First-principles data

At the PBEsol level, TiNb3Al2C2 (space group P3m1) (+1.2% biaxial strain in the (0001) plane) shows a unit-cell edge length a of 3.106 Å, a lattice parameter c of 13.72 Å, a calculated density of 5.859 g/cm^3, a mean NN distance of 2.329 Å, a shortest center-to-vertex distance in the Nb coordination polyhedron of 2.165 Å and a longest Nb–neighbour distance in the first coordination sphere of 2.185 Å.

At the PBE+D3(BJ) level, Sn2SSe3 (space group P2/m, #10) (+1.2% biaxial strain in the (001) plane) shows a unit-cell edge length a of 6.650 Å, a b of 3.846 Å, a lattice parameter c of 11.77 Å, a calculated density of 5.585 g/cm^3, a mean NN distance of 2.696 Å and a shortest center-to-vertex distance in the Se coordination polyhedron of 2.726 Å.

At the PET-MAD-S 1.6+D3(BJ) (machine-learned potential) level, YLuO3 (space group R3c, #161) shows an average volume per atom of 13.9 Å3/atom.

According to PBEsol, CdZnO2 (space group P-4m2, #115) (remark: without LO-TO splitting) has a highest optical phonon frequency at Γ of 495 cm⁻¹.

According to PBEsol, YScIn2N4 (space group R-3m) (-4.5% uniaxial strain along [11-20]) has a strain energy per atom of 25.53 meV atom⁻¹ and a tension-positive uniaxial stress of -14.92 GPa.

At the r2SCAN+rVV10 level, Zn4Te3S (space group Cm, #8) shows an E_f of -0.60 eV/atom.

At the PBEsol level, ZnSiN2 (space group R3m, #160) shows a c13 of 95.80 GPa, a c33 of 369.1 GPa, a c44 of 77.07 GPa, a Poisson's ratio (Voigt–Reuss–Hill average) of 0.285, a vL (polycrystal) of 8.002 km s⁻¹ and a vt (polycrystal) of 4.388 km s⁻¹.

According to PBEsol, Al5B2P7 (space group Imm2) (-1.5% biaxial strain in the (001) plane) has a conduction-band effective mass of 0.39 mₑ.